DFT results

Crystal, Space group, Case, Theory, Remark, Result
isolated neutral F–Ba atom pair, -, "lowest state found, impact parameter b = 0, vs. Ecm", scalar-relativistic PBE0, not checked against measurements, apsis of the collision at 1 eV 1.517 Å; apsis of the collision at 3 eV 1.465 Å; apsis of the collision at 10 eV 1.339 Å; apsis of the collision at 30 eV 1.162 Å; apsis of the collision at 100 eV 0.941 Å; apsis of the collision at 300 eV 0.727 Å
a-TiO2 (4.1 OH/nm²), -, "reaction O-H* + MoCp2H2 → O-MoH(C5H5)2* + H2 (MoCp2H2 = bis(cyclopentadienyl)dihydridomolybdenum), at a gas pressure of 10 Pa, in a 1.46 nm² simulation cell", transition-state theory on HSE06-D3(BJ)//r²SCAN+rVV10, r2SCAN+rVV10 missed its lab check on sticking probabilities; its electronic state is in doubt; one patch of a glass that a learned potential made, "log10 of the net rate per site in s⁻¹ at 150 °C, ignoring competing reactions -3.5; log10 of the net rate per site in s⁻¹ at 250 °C, ignoring competing reactions -0.2; log10 of the net rate per site in s⁻¹ at 350 °C, ignoring competing reactions 0.8; log10 of the net rate per site in s⁻¹ at 450 °C, ignoring competing reactions 0.8"
dissociation of Mo(HF)(NH)F5* into Mo(NH)F5* and HF* on Mo/N-terminated β-Mo2N(001), -, -, rev-vdW-DF2, "this method missed its lab check; a bond is so stretched that an adsorbate may be little more than its pieces; only an estimate, as no saddle converged; the top lies below the separated reactants or products", "forward barrier Ea,fwd, referenced to the adsorbed reactant -0.06 eV"
"ruthenium incorporated on aluminum sites at the Σ9 symmetric tilt GB (plane (221), rotation axis [1-10]) in CsCl-type RuAl", -, segregant areal density 3.75 nm^-2, DFT (r2SCAN), -, "d_min(Ru-Ru) 2.41 Å; minimum Ru–Al separation 2.74 Å; Ru solute Bader net charge -0.68 e; increase in normal expansion over the pure, solute-free grain boundary 0.11 Å"
a free-standing (-101) film of 8 cation layers cut from monoclinic (P21/c) Hf0.5Zr0.5O2, -, "Hf and Zr in alternate planes, bare", r²SCAN+rVV10, the same calculation in HSE06 missed its lab check; the k-mesh can miss a band edge, ionization energy (IE) from the bulk VBM to the mean vacuum level of the two faces 6.70 eV
the reaction H2O* + O* → 2 OH* on Cu(111), -, -, harmonic transition-state theory on r²SCAN+rVV10//rev-vdW-DF2, the same calculation in rev-vdW-DF2 missed its lab check on barriers, "common logarithm of the rate constant of the back reaction in s⁻¹ per site, at 300 °C and unit coverages 7.5"
Ru, P6_3/mmc, "migration of a substitutional Cr impurity atom into a neighboring V_Ru, jump distance 2.7 Å, fractional displacement (1, 1, 0)", RPBE, not checked against measurements, migration energy Em 1.42 eV
"OH-terminated α-cristobalite SiO2(101), 4.9 single SiOH/nm²", -, "reaction O-Zr(C5H5)(NMe2)2* + H2O + H2O → O-Zr(C5H5)(NMe2)(OH)* + HNMe2 + H2O (co-reactant's ligand exchange; following O-H* + ZrCp(NMe2)3 → O-Zr(C5H5)(NMe2)2* + HNMe2; the grafted Zr is bonded to one O of the surface), 1.63 nm² supercell", r²SCAN+rVV10, -, ΔZPE‡ (transition state minus adsorbed state) -0.15 eV; ΔZPE of the transition state relative to the separated reactants 0.11 eV; zero-point correction to the co-adsorption energy of both molecules before reaction 0.26 eV; zero-point energy correction to the reaction energy from the separated reactants to the separated products 0.04 eV
gaseous Fe(acac)2⁻, -, "quartet, anion of: bis(acetylacetonato)iron", PBE0-D3(BJ)//ωB97X-D3(BJ), -, ΔE_elec(sextet − quartet) 0.17 eV
clean (110) facet of W, -, "reaction Hf(OtBu)4 → C16H35HfO4* + H* (by C-H scission; Hf(OtBu)4 = tetrakis(tert-butoxo)hafnium) at a full inhibitor layer of butanethiol (bound by BuSH → C4H9* + S* + ½ H2; 2.7 per nm²), at a gas pressure of 10 Pa, in a 1.48 nm² simulation cell", transition-state theory on r²SCAN+rVV10, "not checked against measurements; an unconfirmed saddle; the inhibitors move aside, over an unknown barrier; with estimated vibrations", "Arrhenius activation energy of the surface reaction starting from the adsorbed state at 250 °C 1.47 eV; lg(A/s⁻¹) for the forward reaction of the adsorbed reactant, T = 250 °C 9.7; log10 of the rate constant from the adsorbed state in s⁻¹ at 250 °C -4.5; log10 of the backward rate constant (s⁻¹) at 250 °C 5.4; log10 of the probability of reaction per gas-surface collision at 250 °C -17.3"
"gas-phase ligand-exchange intermediate (reactants Ni(CH2CHCH2)2 + AlCl3, products Ni(CH2CHCH2)Cl + Al(CH2CHCH2)Cl2)", -, "singlet, both breaking and forming bonds present", ωB97M-V//ωB97X-D3(BJ), not checked against measurements, ΔH(298 K) relative to separated reactants -113.5 kJ mol⁻¹
gaseous GeMe(OMe)3, -, name: trimethoxy(methyl)germane, ωB97M-V//ωB97X-D3(BJ), not checked against measurements; the ion is at best metastable, adiabatic electron affinity -0.40 eV; vertical detachment energy (VDE) of the anion 1.74 eV
non-crystalline InGaZnO4 formed by cooling at 3 kelvin per picosecond, -, metal atom (of those within 4 Å) whose 1s level changes most at interstitial H (charge +1), HSE06 ΔSCF on r²SCAN geometries, "not checked against measurements; a learned potential made the glass; without the cell's charged background, about 0.2 eV higher per unit of positive charge; some sites include a lasting rearrangement of the glass", mean Ga 2p core-level binding-energy shift over 5 Ga sites (relative to the Ga mean in the defect-free film) -0.14 eV; minimum Ga 2p core-level binding-energy shift over 5 Ga sites (relative to the Ga mean in the defect-free film) -0.58 eV; Ga 2p BE shift vs. the defect-free film's Ga mean (highest of 5 sites occupied by Ga) 0.10 eV; mean In 3d core-level binding-energy shift over 15 In sites (relative to the In mean in the defect-free film) 0.24 eV; minimum In 3d core-level binding-energy shift over 15 In sites (relative to the In mean in the defect-free film) -0.19 eV; In 3d BE shift vs. the defect-free film's In mean (highest of 15 sites occupied by In) 0.69 eV
amorphous InGaZnO_x (In/Ga/Zn molar ratio 3/1/2), -, "O atom (neighbours Zn at 1.98 Å (which has 4 O), In at 2.14 Å (6 O), In at 2.23 Å (6 O), In at 2.24 Å (6 O)), pristine, quenched model 2, 1 eV broadening, energies calibrated against the measured ZnO peak", r²SCAN with a full core hole, such values missed their lab check; a learned potential made the glass, O K-edge absorption onset at a cross section of 0.25 Mb 531.75 eV; O K-edge XAS centroid (528–548 eV) 538.37 eV; energy of the 1st of 4 peaks in the oxygen K-edge X-ray absorption spectrum 533.3 eV; O K-edge NEXAFS peak energy (2nd peak out of 4) 536.7 eV; O K-edge absorption peak energy (3rd of 4 peaks) 540.1 eV; 4th peak energy in O K-XANES (of 4 peaks) 546.9 eV
unsupported 8-cation-layer (011) slab cleaved from ferroelectric o-ZrO2 (Pca21), -, "polar axis [001], 3 added O (peroxo) per side per 38 Å² cell", r²SCAN+rVV10, not checked against measurements, mean bond length of peroxide O bound to 3 cations (at the polarization's negative face) 2.26 Å; mean Bader charge of peroxide O bound to 3 cations (at the polarization's negative face) -0.77 e
hexagonal ZnO (P63mc) with Y substituting for 2.78% of the Zn atoms (1.2×10²¹ cm⁻³), -, "non-SOC calculation, ordered array of neutral impurities, host at its undoped r2SCAN lattice constants", HSE06 on r²SCAN geometries, this method missed its lab check, calculated Eg(charged) − Eg(neutral) for the undoped host with as many extra electrons in jellium -0.136 eV; blue shift of the absorption edge of the undoped host at the same electron concentration in jellium 1.223 eV; optical mass of the pristine host at the same free-electron density with compensating jellium 0.437 mₑ; unscreened ωp of the jellium-compensated pristine host at equal electron concentration 1.93 eV
"Cr/1H-TaS2 monolayer with one upper-face S monovacancy (one Cr atom, no substrate)", -, -, r²SCAN+rVV10 on rev-vdW-DF2 geometries, "this method missed its lab check; noisy, as this method makes the sheet falsely magnetic", "E_bind at the most favourable binding site, free-atom reference, positive when bound 2.96 eV; ETS − E_free atom for penetration through the sheet -0.02 eV; ΔE_min (ref. adatom on pristine sheet) 0.11 eV; relative energy of the pass-through transition state (zero: adatom on pristine sheet) 3.05 eV"
"NH2/NH-terminated amorphous Si3N4 (4.3 NH2/nm², 4.3 NH/nm²)", -, "bis(ethylbenzene)molybdenum adsorbed on a full inhibitor layer of butanal (bound by butanal → C4H8O*; 0.9 per nm²), at a gas pressure of 10 Pa, in a 1.16 nm² simulation cell", transition-state theory on r²SCAN+rVV10, not checked against measurements; crowded by its periodic images; one patch of a glass that a learned potential made; the slab has a lower form; with estimated vibrations, "common logarithm of the fraction of sites occupied by the intact molecule at equilibrium at 250 °C, disregarding reactions -4.7"
oxygen-vacancy–hydrogen complex near the interface of an amorphous HfO2 film on amorphous SiO2, -, 1.2 angstroms inside the HfO2 (amorphous) from interface 1, hybrid DFT (HSE06), one site in one model; the passivant doesn't stay bonded at the defect; this method missed its lab check, "isotropic HFCC (177Hf) of the atom with the largest spin population, charge state +2 257.1 MHz"
a-HfO2 (6.7 OH/nm²), -, "inhibitor layer of acetic acid (bound by AcOH + OH* → C2H3O2* + H2O), surface cell area 1.19 nm²", ωB97M-V//r²SCAN+rVV10, r2SCAN+rVV10 missed its lab check on layers' densities and losses; one patch of a glass that a learned potential made, reaction energy per additional molecule on increasing the coverage from 0 to 0.8 nm⁻² -0.49 eV; reaction energy per additional molecule on increasing the coverage from 0.8 to 1.7 nm⁻² -0.58 eV; reaction energy per additional molecule on increasing the coverage from 1.7 to 2.5 nm⁻² -0.61 eV; reaction energy per additional molecule on increasing the coverage from 2.5 to 3.3 nm⁻² -0.59 eV; reaction energy per additional molecule on increasing the coverage from 3.3 to 4.2 nm⁻² -0.69 eV; reaction energy per additional molecule on increasing the coverage from 4.2 to 5 nm⁻² -0.14 eV
gas-phase ion-pair formation e⁻ + GaCl2(SMe) → GaCl(SMe)⁺ + Cl⁻ + e⁻, -, -, PBE0-D3(BJ)//ωB97X-D3(BJ), not checked against measurements, minimum energy thermochemically required for the reaction at 0 K 8.04 eV
"Br adsorbed on clean TiN(100), coverage 5.6 nm⁻²", -, 0.71 nm² supercell, RPBE//r²SCAN+rVV10, -, "work function 5.55 eV; modification-induced work function change, ΔΦ 2.92 eV"
HfO2 in the tetragonal P42/nmc structure with Nb replacing 6.25% of the cations and N replacing 3.12% of the anions, -, "fully relaxed Hf30Nb2O62N2 supercell, one special quasi-random structure", DFT (r2SCAN), the same calculation in r2SCAN+rVV10 missed its lab check; the tetragonal cell has distorted in this method, energy above the polar orthorhombic phase (Pca2_1) 65.7 meV per formula unit
all-amorphous HfO2-on-InGaZnO4 stack, -, Hf atom (bonded to 6 O at 2.02 to 2.27 Å and 1 F at 2.19 Å; bonded to the added F; 2.2 Å into the amorphous HfO2 from the interface) at an O vacancy with added 2 F (charge +2; 0.9 Å into the amorphous HfO2 from the interface) in a stack, HSE06 ΔSCF, atoms' shifts narrowly missed their lab check; one small model of the interface; includes a wider rearrangement of the stack; atoms move off their sites; the frozen core made Hf's shifts 21% too large in test molecules, Hf 4f CLS vs. mean BE inside defect-free a-HfO2 0.28 eV